crystal & symmetry & case & method & calculated band gap E$_{g}$ [eV] \\
\hline
rhombohedral SbInF$_{6}$ & R$\bar{3}$ & -2.25% biaxial strain in the (0001) plane & sX-LDA & 4.33 \\